Computed values

amorphous SiO2 film surface with an areal OH density of 4.1/nm², tricarbonyl(trimethylenemethane)ruthenium adsorbed on a full inhibitor layer of butylphosphonic acid (bound by BuPO3H2 + OH* → PC4H10O3* + H2O; 3.4 per nm²), supercell area of 1.45 nm² by HSE06-D3(BJ)//r2SCAN+rVV10 (remark: not checked against measurements; one patch of a glass that a learned potential made; the slab has a lower form) -> molecular adsorption energy (negative if bound) -0.75 eV
amorphous Si3N4 with 4.3 NH2 and 4.3 NH per nm², bis(diethylamino)silane adsorbed, 2.33 nm² cell by r2SCAN+rVV10 (remark: not checked against measurements; one patch of a glass that a learned potential made; the slab has a lower form) -> molecular adsorption energy (negative if bound) -0.91 eV